Simulation summary

## amorphous Si3N4 with areal densities of 4.3 × 10¹⁴ NH2/cm² and 4.3 × 10¹⁴ NH/cm²
r2SCAN on r2SCAN+rVV10 geometries results
remark: one small patch, and a learned potential made the glass; the surface is metastable, as it has a lower form
optical dielectric constant ε∞ at the center of a thin slab, perpendicular to the surface: 4.1

## splitting of a free, rearranged Ge(O)H⁺ ion into neutral GeH and a singly charged oxygen cation
ωB97M-V//ωB97X-D3(BJ) results
remark: not checked against measurements
reaction energy for dissociation at 0 K: 12.80 eV

## amorphous HfO2 surface with OH at an areal density of 6.7 nm⁻², O atom (bonded to C and Hf; accepting an H bond from O) of intact adsorbed Hf(OMe)4, adsorbate coverage of 0.84 per nm²
r2SCAN ΔSCF on r2SCAN+rVV10 geometries results
remark: not checked against measurements; one small patch, and a learned potential made the glass
O 1s BE shift (ref. O bound to C and Hf in Hf(OMe)4 vapor): -0.96 eV
initial-state part of the O 1s shift (relative to O bonded to C and Hf in gaseous Hf(OMe)4): 0.26 eV
final-state (screening) part of the O 1s shift (relative to O bonded to C and Hf in gaseous Hf(OMe)4): -1.22 eV

## H in an interstice of the coincidence-type interphase boundary between (110)-oriented tetragonal WSi2 and (0001)-oriented, Ta-terminated WC-type TaN, one impurity atom per 0.71 nm², near-coincidence match of 4:9 surface cells, in-plane rotation 0.2°, misfit accommodated by straining TaN 3.1% and 2.3%
r2SCAN results
remark: not checked against measurements; an idealized interface, with no sites tried inside the TaN
most negative segregation energy from an interstitial site in bulk WSi2 (negative if segregation is favoured): -1.48 eV

## a-SiO2 slab with 4.1 surface OH per nm², bis(cyclopentadienyl)dihydridomolybdenum adsorbed on a full inhibitor layer of (dimethylamino)trimethylsilane (bound by SiMe3(NMe2) + H* → SiC3H9* + C2H7N; 2.8 per nm²), less one molecule per cell,, surface cell area 1.45 nm²
ωB97M-V//r2SCAN+rVV10 results
remark: not checked against measurements; one patch of a glass that a learned potential made; the slab has a lower form
molecular E_ads, negative for exothermic adsorption: -0.79 eV

## trigonal Al3Cu2 [P-3m1, no. 164]
PBEsol results
remark: not checked against measurements
squared Drude plasma frequency (ħω_p)² along a: 40.2 eV²
square of the intraband plasma energy along the c axis: 32.9 eV²

## the reaction MoCp(CO)2(NO)* → MoCp(CO)(NO)* + CO* on Mo(110) precovered with 1.1 (Cp) per nm², 1.75 nm² cell
harmonic transition-state theory on rev-vdW-DF2 results
remark: this method missed its lab check on clean surfaces' barriers; the barrier may be too high, as the path starts above the reactants' lowest state; may be too fast, as any rise to the separated fragments isn't counted
common logarithm of the reaction probability per surface collision from the gas phase at 300 °C, layer blocking not included: 0.0

## the third intermediate in the aqueous oxidation of the Ga-P bond of GaCl2(H2O)-PH2 (a cluster model of GaP) by H2O2, 3 further explicit waters, etchant at 1 mol/L, multistep oxidation; at this point: with the bond whole and a new group other than water on the metal after the oxidant has split
ωB97M-V/SMD//B3LYP-D4 results
WBI(Ga–P_leaving): 0.68
intrinsic atomic orbital partial charge on the central gallium atom: 0.85 e
intrinsic atomic orbital (IAO) charge of the departing phosphorus: 0.84 e

## bare (111) face of Cu, one impact of a neutral 5 eV Cl atom, θi = 0° from the normal, aim point 0.1 Å off the topmost Cu, impact parameter b = 0.10 Å (top Cu) and 1.36 Å (Cu, 2.1 Å deep), T_slab = 0 K, at peak projectile force F_max
r2SCAN molecular dynamics results
remark: the total energy wasn't well conserved; one trajectory, not a mean
E_kin,proj: 0.89 eV

## second transition state in the aqueous cleavage of the Si-O bond of Si(CH3)2(CH2OC(O)(C(CH3)(=CH2)))-OCH2CH3 by acid hydrolysis with H3O⁺, 3 further explicit waters, etchant at 1 mol/L, associative path; at this point: Si-O breaks and H transfer
ωB97M-V/SMD//B3LYP-D4 results
WBI(Si–O_leaving): 0.10
intrinsic atomic orbital partial charge on the central silicon atom: 1.53 e
intrinsic atomic orbital (IAO) charge of the departing oxygen: -0.63 e

## wurtzite-structure Al0.75Sc0.25N with 6.25% cation-site occupancy by germanium and 2.08% charge-compensating metal-site vacancies, zero stress, one Al32Sc12Ge3N48 SQS supercell, best unconstrained minimum-energy path found for switching 48 f.u.
PBEsol results
remark: not checked against measurements
polarisation switching barrier: 66.9 meV per formula unit

## SiH2N(CH3)2 adsorbed on Si-terminated MnP-type RhSi(011) (axes b < a < c)
rev-vdW-DF2 results
r_max(Si–H), adsorbate-internal bonds: 1.59 Å